Computed values

## W3S2Se4 (P3m1), +1% [11-20] uniaxial strain
rev-vdW-DF2 results
hole mass (harmonic mean over directions): 0.910 m_e
energy relative to the unstrained cell: 1.131 meV/atom
uniaxial stress, positive in tension: 1.850 GPa

## ZnTe (F-43m), +2.25% shear strain between [110] and [001]
GLLB-SC results
hole mass (harmonic mean over directions): 0.206 m_e
expt.: unstrained ZnTe (zinc blende, F-43m): hole mass = 0.6 m_e (single value)

## AgHF2 (P6_3/mmc)
HISS results
remark: doubtful
hole mass (harmonic mean over directions): 5.183 m_e

## Zn2BaRb2S4 (P1)
DFT-PBEsol results
remark: doubtful
hole mass (harmonic mean over directions): 0.767 m_e

## ordered Sn1.5Si1.5N4 (C2)
DFT-HSE06 results
remark: doubtful
hole mass (harmonic mean over directions): 1.490 m_e

## ordered Sn0.75Ge0.25O2 (Pmmm), under biaxial strain of -1% in the (010) plane
DFT-PBEsol results
hole mass (harmonic mean over directions): 1.478 m_e
energy relative to the unstrained cell: 4.096 meV/atom
mean in-plane stress, positive in tension: -5.352 GPa

## YAgSe2 (C2/m), -3% biaxial strain in the (100) plane
DFT-r2SCAN results
hole mass (harmonic mean over directions): 0.378 m_e
energy relative to the unstrained cell: 13.91 meV/atom
mean in-plane stress, positive in tension: -2.899 GPa

## TaYN2O (P4mm), at a pressure of 10 GPa
DFT-PBEsol results
hole mass (harmonic mean over directions): 0.388 m_e
shear modulus (Hill average): 70.05 GPa
Young's modulus (Hill average): 188.2 GPa
elastic constant C11: 337.3 GPa
elastic constant C12: 153.4 GPa

## F (I-43m)
mBEEF results
remark: doubtful
hole mass (harmonic mean over directions): 6.994 m_e

## C8H6BrN3O2 (P-1)
r2SCAN+D3(BJ) results
hole mass (harmonic mean over directions): 2.564 m_e

## HgO (P3221), +1% uniaxial strain along [11-20]
DFT (LDA) results
remark: doubtful
hole mass (harmonic mean over directions): 1.858 m_e

## CaPb3Ge2O8 (C2), +0.5% uniaxial strain along [010]
r2SCAN+SOC results
remark: doubtful
hole mass (harmonic mean over directions): 1.774 m_e